Simulation summary

[r²SCAN with HSE06 band edges] LaSi2/BP(001) (remark: this method failed a lab check: a barrier's change between two contacts on one III–V crystal; this method failed a lab check: a barrier's change between two nitrides or other such compounds on Si or Ge): E_c − E_F at the interface = 0.85 eV, E_F − E_v at the interface = 1.10 eV
[r²SCAN with hybrid band edges] Sc0.5Si0.5O1.07N0.46/AlGaAs2 (remark: a learned potential made the glass; this method failed its lab check): CBO (Sc0.5Si0.5O1.07N0.46 relative to AlGaAs2) = 1.538 eV, VBO (hole barrier) = 2.348 eV